Simulation summary

formula; symmetry; system; method; remark; result; expt.
BiCa₂Na₃O₆; Fddd; (0 1 0)-oriented surface; r²SCAN; -; surface energy σ 0.76 J m-2; -
FeSr₂O₃; Immm; -; r²SCAN; -; "max. atomic moment 3.30 Bohr magnetons; spontaneous magnetization 0.00 T; energy by which FM order is favored over the best competing order -120 meV per magnetic atom"; FeSr2O3 (phase not stated): ordered moment = 3.1 μB (for Fe)
Sn₃GaHf₅; P6₃/mcm; -; r²SCAN; -; "shear modulus 78 GPa; elastic modulus 194 GPa"; -
TiCrLiO₄; Imma; (1 1 0)-oriented surface; the study of adsorption in HSE06 (starting from r2SCAN's structures); -; E_ads(H) from HSE06 -0.40 eV; -
Tm₂CaTe₄; P2/m; -; r2SCAN+rVV10; -; cell volume per atom 33.2 A^3/atom; -
LiGe₂N₃; Cmc2₁; (0 1 0)-oriented surface; r²SCAN; -; surface energy σ 1.65 J m-2; -
FeMn₂Ge₃; Cmmm; Ne interstitial defect; r²SCAN; -; "E_bind (single Ne interstitial) -1.86 eV; volume occupied by a single inserted Ne atom 6.5 Å^3; change in the cell's net magnetic moment due to a single neon interstitial 0.75 Bohr magnetons"; -
Pd₆NbCa; P4/mmm; -; r²SCAN; -; "theoretical density 9.94 g/cm³; energy relative to the most stable decomposition products -18 meV atom⁻¹; energy of cohesion 4.67 eV atom⁻¹; density of states at the Fermi energy 0.21 per eV per atom"; -
Sb₆O₈S; R3̄; -; HSE06; -; magnetic moment 0.00 Bohr magnetons per atom; -
AlNi₂Er₂; Immm; -; r²SCAN; -; "theoretical density 8.84 g/cm³; energy relative to the most stable decomposition products -10 meV atom⁻¹; density of states at the Fermi energy 0.54 per eV per atom"; -
In₇ScCu₁₆O₃₂; C2; -; r2SCAN+U; -; cell volume per atom 10.3 A^3/atom; -
La2SbTe3; P4/nmm; -; HSE06; -; calculated energy band gap 0.00 eV; -
WMg₃O₆; P2₁/c; -; an optimally tuned hybrid with spin-orbit coupling; -; calculated energy band gap 5.39 eV; -
Y₂SrO₄; Pnma; (3 0 2)-oriented surface; r²SCAN; -; surface energy σ 1.20 J m-2; -
Ti5Ge; Cmmm; (010) surface; r²SCAN; -; ΔE_O* (r2SCAN) -3.674 eV; -
ScMgCo4B4; P4/mmm; (001) surface, no spin; r²SCAN; -; electron work function 3.18 eV; -
SnCdRb₂Te₄; I4̄2m; -; r2SCAN+rVV10; -; "shear modulus 12 GPa; elastic modulus 31 GPa"; -
Ba₂O₃H₂; C2/m; -; r²SCAN; -; magnetic moment 0.00 Bohr magnetons per atom; -
IrNi₁₅Sr₁₆O₄₈; P1̄; -; r2SCAN+U; -; B_0 102 GPa; -
SnCa₃Se₄; Pmmm; -; r2SCAN+rVV10; -; magnetic moment 0.00 Bohr magnetons per atom; -
Sb₄TeS₂; R3̄m; -; optB88-vdW; -; magnetic moment 0.00 Bohr magnetons per atom; -
BaLaMgRuO6; I-4; -; a search for hops corrected in HSE06 (with a learned potential, which alone relaxed some or all structures); here with no correction for the supercell's size; O vacancy migration barrier along the lowest-energy path (HSE06) 0.90 eV; -
15R-ZnS; -; -; QSGW with the vertex; -; "QP energy gap at the vertex-corrected QSGW level 4.15 eV; minimum direct band gap from QSGW with vertex corrections 4.15 eV"; "ZnS (cubic, F-43m): band gap = 3.68 eV (298 K); ZnS (β, F-43m): band gap = 3.66 eV"
AlFe₄Si₃; P4/mmm; -; PBEsol; -; B_0 252 GPa; -